Computed values

DFT (r2SCAN) run on Al impurity at the Sigma 11 (113) symmetric tilt boundary about [1-10] in fcc Rh, Rh-site substitution, d = 1.3 Å from the GB plane, GB area per solute 0.84 nm² (remark: this method missed its lab check) finished: segregation energy relative to a substitutional site in bulk Rh (negative = favorable segregation) = -0.10 eV